Calculated properties

Task: estimate the scalar-relativistic Hartree-Fock result for the Ru–I pair (neutral atoms, isolated) (lowest-energy electronic solution found, vs. two non-interacting atoms) (remark: not checked against measurements).
Answer: interaction energy (0.35 Å apart) 8856.2 eV, interaction energy (0.4 Å apart) 6114.6 eV, interaction energy (0.45 Å apart) 4421.5 eV, interaction energy (0.5 Å apart) 3295.3 eV, interaction energy (0.6 Å apart) 1888.5 eV and interaction energy (0.7 Å apart) 1092.2 eV

Q: What does r²SCAN+rVV10 give for a vacuum-separated HfO2 (101) slab containing 6 cation planes and constructed from the tetragonal structure (space group P42/nmc) (2 Lu on Hf sites and 1 O vacancy per 45 Å² cell, dopants in the innermost layers, clean surfaces, indices of the 3.6 × 3.6 × 5.2 Å bulk cell) (remark: not checked against measurements; includes the doped film's leaving its phase; the k-mesh can miss a band edge; 4f levels left out)?
A: The ionisation energy (face with the higher vacuum level) is 6.74 eV, the ionisation energy (face with the lower vacuum level) is 6.50 eV, the electron affinity (face with the higher vacuum level) is 2.40 eV, the electron affinity (face with the lower vacuum level) is 2.16 eV and the calculated band gap (counting any surface states) is 4.34 eV.

Task: estimate the B3LYP-D4/C-PCM result for the third transition state for cleavage of the Si–N bond in the SiCN cluster model Si(NH2)3-NHCH3 by OH⁻ in aqueous solution (3 further explicit waters, etchant at 1 mol/L, associative path; at this point: Si-N breaks).
Answer: Si-N distance (bond to the leaving group) 3.047 Å and magnitude of the imaginary frequency 37 cm-1

Q: What does a mean-field microkinetic model on RPBE//rev-vdW-DF2 (worse than guessing on published processes) give for thermal Rh ALD on Rh(111) with [Rh(hfac)(CO)2] as precursor and CH3OH as co-reactant (doses: 10 Pa for 2 s then 100 Pa for 10 s, with 5 s purges, hfac: hexafluoroacetylacetonate) (remark: this model missed its lab check; the model has no sink for the precursor's carbon, so any that stays limits growth; no growth of Rh; that may be false, as this functional puts deposition too far uphill)?
A: The net Rh growth per cycle (200 °C) is 0.00 atoms/nm² and the net Rh growth per cycle (300 °C) is 0.00 atoms/nm².

Task: estimate the transition-state theory on rev-vdW-DF2//r²SCAN+rVV10 result for the ligand transfer O* + Hacac → O-H* + acac*, which hands acac to a top Mo atom (originally bonded to 6 O) on clean α-MoO3(010) (1.29 nm² supercell) (remark: not checked against measurements; the slab may be too thin).
Answer: log10 of the rate constant of crossing the barrier in s⁻¹ (from the adsorbed state, 150 °C) 0.6, log10 of the rate constant of crossing the barrier in s⁻¹ (from the adsorbed state, 250 °C) 2.8 and log10 of the rate constant of crossing the barrier in s⁻¹ (from the adsorbed state, 350 °C) 4.4

Task: estimate the rev-vdW-DF2 with HSE06 band edges result for an Y_C center in 4H-SiC (site 2a, first shell 4 × Si at 1.89 Å on average, μ_i = μ_i(elemental)) (remark: not converged with the cell's size; not checked against measurements).
Answer: formation energy with Fermi level in mid gap 9.10 eV and most stable charge with Fermi level in mid gap 2 e

Q: What does r²SCAN+rVV10 give for a vacuum-separated Hf0.5Zr0.5O2 (001) slab containing 6 cation planes and constructed from the tetragonal structure (space group P42/nmc) (indices defined for lattice constants 3.6, 3.6, 5.2 Å, hafnium and zirconium occupying alternate planes, double-sided adsorption with 1 HF per side in a 26 Å² cell) (remark: not checked against measurements; the film left that phase as it relaxed, and what it became depends on the search)?
A: The excess energy per surface area (mean of both faces, relative to the crystal and free HF at 0 K) is 0.055 J/m², the energy relative to the bulk monoclinic (P21/c) phase and free HF at 0 K is 109.1 meV per cation and the energy change from the bare film (per HF taken up, negative if favorable) is -2.636 eV.

Task: estimate the scalar-relativistic ωB97M-V result for the Sc–Hf pair (neutral atoms, isolated) (lowest-energy electronic solution found, vs. two non-interacting atoms) (remark: not checked against measurements).
Answer: interaction energy (0.3 Å apart) 8568.9 eV, interaction energy (0.35 Å apart) 5708.6 eV, interaction energy (0.4 Å apart) 3905.4 eV, interaction energy (0.45 Å apart) 2718.6 eV, interaction energy (0.5 Å apart) 1938.7 eV and interaction energy (0.6 Å apart) 1058.7 eV

Q: What does rev-vdW-DF2 give for CHOH/Al3Sc(111) with mixed Al/Sc termination (remark: this method missed its lab check)?
A: The formation energy (against CH4(g), H2O(g) and H2(g)) is 1.16 eV.

Task: estimate the ωB97M-V//ωB97X-D3(BJ) result for the gas-phase dissociation HfCl(NMe2)2⁺ → Hf(NMe2)2⁺ + Cl (remark: not checked against measurements).
Answer: dissociation energy at 0 K 5.05 eV

Q: What does PBEsol + Boltzmann transport with a constant mean free path give for Ba2Pd5Ge4 in Cmce (DFT-r2SCAN optimised structure, c_0 < a_0 < b_0) (remark: the same calculation in r2SCAN missed its lab check; so anisotropic that a polycrystal's value can lie far from the mean)?
A: The apparent carrier density from the size of the mean Hall coefficient at 295 K is 3.54 ×10²² cm⁻³ and the Hall mobility at 295 K per nm of mean free path is 0.617 cm²/(V s).

Q: What does r²SCAN ΔSCF give for the O_C-Sn_C complex in C in Fd-3m (charge 0, atom: O with 2 C at 1.40 Å and 1 Sn at 1.88 Å, part of the defect) (remark: such values missed their lab check)?
A: The core-level O 1s binding-energy shift (relative to interstitial O at charge 0) is 0.93 eV, the initial-state part of the O 1s shift (relative to interstitial O at charge 0) is 1.61 eV and the final-state (screening) part of the O 1s shift (relative to interstitial O at charge 0) is -0.68 eV.

Q: What does ωB97M-V/SMD//B3LYP-D4 give for peracetic acid oxidation of the Ge–Ge bond of the Ge model cluster GeH(GeH3)2–GeH3 in water (concerted oxidation with 3 additional explicit waters, etchant concentration 1 mol L⁻¹) (remark: this method missed its lab check; B3LYP-D4 and ωB97M-V disagree, so the saddle may be misplaced; probably too high, as this functional overestimates saddles with a long O-O bond; ωB97M-V's barriers for Ge and SiGe are far above those from measured etch rates)?
A: The Gibbs energy barrier at 25 °C (largest rise from the reactants or any minimum reached first) is 148.7 kJ/mol, the log10 of the Eyring rate per bond in s⁻¹ (25 °C, 1 mol/L of etchant) is -13.3 and the log10 of the second-order Eyring rate constant per bond in L mol⁻¹ s⁻¹ (25 °C, dilute limit) is -13.3.

Q: What does r²SCAN with half a core hole give for an O atom (neighbours Zn at 1.97 Å (which has 5 O), In at 2.06 Å (5 O), In at 2.06 Å (5 O)) in low-density a-InGaZnO4 model with ρ = 5.24 g·cm⁻³ (quenched, defect-free, sample ID 2, 1 eV broadening applied, energy calibrant: measured ZnO peak) (remark: such values missed their lab check; a learned potential made the glass)?
A: The onset of the O K-edge absorption (where the cross-section reaches 0.25 Mb) is 531.04 eV, the centroid of the O K-edge absorption (over 528 to 548 eV) is 538.60 eV, the peak energy of the O K-edge absorption (1st of 5 peaks) is 534.5 eV, the peak energy of the O K-edge absorption (2nd of 5 peaks) is 536.6 eV, the peak energy of the O K-edge absorption (3rd of 5 peaks) is 540.4 eV and the peak energy of the O K-edge absorption (4th of 5 peaks) is 543.5 eV.

Q: What does RPBE-D3//r²SCAN+rVV10 give for adsorbed SiH4 on an unsupported MoSe2 monolayer (undissociated, 0.66 molecules/nm²) (remark: not checked against measurements)?
A: The adsorption energy (negative if bound) is -0.22 eV.

Q: What does r²SCAN give for an In atom (neighbours O at 2.07, 2.07, 2.16, 2.19 and 2.37 Å; nearest metal In at 3.32 Å; 2.62 Å from the defect) at an O vacancy (charge +1; the missing O was bonded to 4 In; nearest metals In at 2.1 Å, In at 2.2 Å, In at 2.6 Å, In at 2.6 Å and In at 3.7 Å) in amorphous oxide with a metal composition of In:Ga:Zn = 3:1:1 (remark: a learned potential made the glass; the structure isn't a minimum in HSE06; it may ionize in a larger cell; this form is never the stable one in HSE06)?
A: The net s spin on the atom (in its PAW sphere) is 0.004 electrons, the net p spin on the atom (in its PAW sphere) is 0.000 electrons and the net d spin on the atom (in its PAW sphere) is 0.001 electrons.

Q: What does r²SCAN give for a Cu_i center in rhombohedral LaAlO3 in R-3c (minimum-energy geometry along the jump path) (remark: rough, as the host's stress is far from linear; depends on the cell's size; not checked against measurements)?
A: The relaxation volume (charge +2, Fermi level at the valence band top) is 15.7 Å³ and the relaxation volume (charge +2, Fermi level at the conduction band bottom) is 13.8 Å³.

Q: What does rev-vdW-DF2 give for atomic I adsorbed on Si-terminated TaSi2(10-12) precovered with 6.5 I per nm² (1.53 nm² cell) (remark: this method missed its lab check on clean surfaces; the search may have missed a lower arrangement of the layer)?
A: The adsorption energy (negative if bound) is -1.36 eV.

Task: estimate the HSE06 result for a regular Si-Si bond with added 2 F near the interface of nitrided SiO2 on Si(001) (located in Si, interface 1 at a distance of 1.2 Å) (remark: one site in one model).
Answer: net spin moment (charge state 0) 0.00 μB

Task: estimate the r²SCAN+rVV10//rev-vdW-DF2 result for decomposition of adsorbed CCHCH(C)O to adsorbed CCHCHO and adsorbed atomic carbon on the Ir(111) surface (remark: not checked against measurements).
Answer: reaction energy (each species adsorbed separately) -0.94 eV

Q: What does r²SCAN-D4//PBE0-D3(BJ) give for the gas-phase reaction ZnH(OMe) → Zn + MeOH (remark: not checked against measurements)?
A: The reaction enthalpy at 298 K is 43.0 kJ/mol.

Q: What does PBE0-D3(BJ)//ωB97X-D3(BJ) give for the gas-phase reaction Al(CH3CH(CH3)O)(CH3)2 + Si(NH2)4 → Al(CH3)2(NH2) + Si(NH2)3(OCH(CH3)2) (second reactant: a molecular model of an amino group; surface modeled: silicon nitride) (remark: not checked against measurements; the pair has a much lower bound form, so the molecule may stay on the site instead)?
A: The reaction enthalpy at 298 K is -3.2 kJ/mol.

Q: What does B2GP-PLYP-D3(BJ)//ωB97X-D3(BJ) give for gaseous LaBr (name: lanthanum monobromide) (remark: not checked against measurements; a ground state's spin is unsure)?
A: The adiabatic ionization energy is 5.69 eV.

Task: estimate the r²SCAN result for the polar Pca2₁ phase of ZrO2 with 6.25 cat.% Nb and N on 3.12% of anion sites (unstressed, disorder represented by a single Zr30Nb2O62N2 quasirandom cell) (remark: not checked against measurements).
Answer: calculated band gap (counting any defect levels) 3.55 eV

Task: estimate the r²SCAN + SOC result for Ti2InC in P63/mmc (remark: not checked against measurements).
Answer: electron-phonon coupling constant λ 0.135, transport electron-phonon coupling constant λ_tr (along a) 0.158, transport electron-phonon coupling constant λ_tr (along c) 0.141 and logarithmic average phonon energy ω_log 30.9 meV

Q: What does rev-vdW-DF2 give for a 3-layer stack of α-In2Se3 (fourfold side down) in AbBcA CbBaC AbBcA stacking (stacking written from the bottom layer up, anion sites capitalized) (remark: not checked against measurements; rough, as the gap is nearly or fully closed)?
A: The mean electrostatic potential at layer 2's atoms minus layer 1's (from the bottom) is -650.2 mV and the mean electrostatic potential at layer 3's atoms minus layer 2's (from the bottom) is -607.7 mV.

Task: estimate the LAK + Boltzmann transport with a constant mean free path result for Ta3S2 in Aem2 (DFT-r2SCAN optimised structure, c_0 < a_0 < b_0) (remark: the same calculation in r2SCAN missed its lab check; its Fermi surface is small, so slight doping could change this greatly; so anisotropic that a polycrystal's value can lie far from the mean).
Answer: ordinary weak-field Hall coefficient at 295 K (negative if electron-like) (field along a) 247 ×10⁻¹⁰ m³/C, ordinary weak-field Hall coefficient at 295 K (negative if electron-like) (field along b) 40.5 ×10⁻¹⁰ m³/C, ordinary weak-field Hall coefficient at 295 K (negative if electron-like) (field along c) -94.8 ×10⁻¹⁰ m³/C and ordinary weak-field Hall coefficient at 295 K (negative if electron-like) (averaged over directions) 64.4 ×10⁻¹⁰ m³/C

Q: What does PBEsol give for the Σ9 (114)[1-10] symmetric tilt grain boundary in bcc Mo (mode I loading normal to the GB, 0 K, lateral lattice clamped, bicrystal with 36 sites, narrowest span 4.5 Å, interboundary distance 14 Å, 520 eV cutoff) (remark: not checked against measurements; usually a few % past an instability)?
A: The ideal tensile strength (the highest normal stress) is 29.6 GPa.

Q: What does PBEsol ΔSCF on r²SCAN+rVV10 geometries give for a C atom (in C2H6Al; bonded to 3 H and Al; one of 2 alike) of the adsorbed product of the step O-SiMe3* + AlMe3 → O-AlMe2* + SiMe4 (earlier: SiMe3(NMe2) binds at O-H and loses NMe2 as HNMe2) on hydroxylated (0001) surface of α-Al2O3 with a bridging OH density of 15.3 nm⁻² (adsorbed at an areal density of 0.73/nm²) (remark: its lab check passed, but had no case like this; the product may have lower forms)?
A: The core-level C 1s binding energy (from the vacuum level of the adsorbate-free surface, calibrated to one measured line) is 287.71 eV.

Q: What does PBE0-D3(BJ)//ωB97X-D3(BJ) give for the gas-phase dissociative ionization e⁻ + InMe2(NC4H8) → InMe2⁺ + NC4H8 + 2 e⁻ (ligand: pyrrolidino) (remark: not checked against measurements)?
A: The thermochemical threshold energy at 0 K is 8.29 eV.

Q: What does transition-state theory with Eckart tunneling on ωB97M-V//ωB97X-D3(BJ) give for the gas-phase ligand-exchange reaction SiH(CH3)3 + BH3 → SiH2(CH3)2 + BH2CH3 (remark: not checked against measurements)?
A: The log10 of the reaction probability per collision (100 °C, high-pressure limit) is -11.3, the log10 of the reaction probability per collision (200 °C, high-pressure limit) is -9.9, the log10 of the reaction probability per collision (300 °C, high-pressure limit) is -9.0 and the log10 of the reaction probability per collision (400 °C, high-pressure limit) is -8.4.

Q: What does binary-encounter-Bethe (BEB) theory on Hartree-Fock orbitals with an ωB97M-V threshold give for gaseous MoCp(CO) (name: carbonyl(cyclopentadienyl)molybdenum) (remark: not checked against measurements; Hartree-Fock's electronic state may differ from DFT's; a ground state's spin is unsure)?
A: The total electron-impact ionization cross section at 50 eV is 18.3 Å², the total electron-impact ionization cross section at 70 eV is 19.3 Å², the total electron-impact ionization cross section at 100 eV is 18.9 Å², the total electron-impact ionization cross section at 200 eV is 15.1 Å², the total electron-impact ionization cross section at 500 eV is 8.93 Å² and the total electron-impact ionization cross section at 1000 eV is 5.44 Å².